{"compound": "C54 TiGe2", "space_group": "Fddd", "system": "(010) surface, 8.5 Å film", "method": "vdW-DF2", "remark": "doubtful: it includes the strain energy of another functional's geometry", "surface energy per unit area [J m-2]": 0.7}
{"compound": "Bi3SbTe6", "system": "neutral Sb_{Bi} center (site 1 of 3) in a sheet, 20-atom cell", "method": "HSE06", "remark": "doubtful", "E_vac − E_CBM [eV]": 4.4}